Simulation summary

Within ωB97X-V, the product complex of the gas-phase ligand exchange WOF4 + Al(CH3)2Cl → WOClF3 + Al(CH3)2F (singlet) is found to have a Al-F distance (bond that the reaction forms) of 1.81 Å and a Al-F Mayer bond order (bond that the reaction forms) of 0.62.